Ti₈ON₄ (P4̄m2) was studied in r2SCAN+DMFT at 600 K with no U on the anions, where its weight of the conductivity under 0.5 eV by DMFT, as a share of the bands' equals 96 %, its daylight transmittance of a metal's 10 nm film by DMFT equals 28 %, its solar absorptance of a flat surface by DMFT equals 40 %, its absorption coefficient at 5000 nm by DMFT equals 28.0 per μm, its reflectance at 5000 nm by DMFT equals 85 % and its paramagnet's gap in DMFT's optics equals 0.0 eV.